[LC-ωPBE] Cd3BeS3Te (No. 160): elastic stiffness c33 = 120.5 GPa, elastic stiffness c44 = 23.30 GPa, Poisson's ratio (Voigt–Reuss–Hill average) = 0.334, polycrystalline longitudinal elastic wave velocity v_l = 4.526 km s⁻¹, polycrystalline transverse sound velocity = 2.259 km s⁻¹, Debye temperature Θ_D from the average sound velocity = 263.5 K
[PBEsol] La2Pd2PBiO2 (No. 99): elastic stiffness c33 = 78.17 GPa, elastic stiffness c44 = 34.62 GPa, Poisson's ratio (Voigt–Reuss–Hill average) = 0.317, polycrystalline longitudinal elastic wave velocity v_l = 3.880 km s⁻¹, polycrystalline transverse sound velocity = 2.007 km s⁻¹, Debye temperature Θ_D from the average sound velocity = 250.3 K
[HSE06] MgAl2Se4 (No. 82): elastic stiffness c33 = 52.32 GPa, elastic stiffness c44 = 31.30 GPa, Poisson's ratio (Voigt–Reuss–Hill average) = 0.262, polycrystalline longitudinal elastic wave velocity v_l = 4.192 km s⁻¹, polycrystalline transverse sound velocity = 2.381 km s⁻¹, Debye temperature Θ_D from the average sound velocity = 267.5 K
[PBEsol] BeAg2SiSe4 (No. 82): elastic stiffness c33 = 75.84 GPa, elastic stiffness c44 = 21.23 GPa, Poisson's ratio (Voigt–Reuss–Hill average) = 0.362, polycrystalline longitudinal elastic wave velocity v_l = 4.131 km s⁻¹, polycrystalline transverse sound velocity = 1.924 km s⁻¹, Debye temperature Θ_D from the average sound velocity = 231.1 K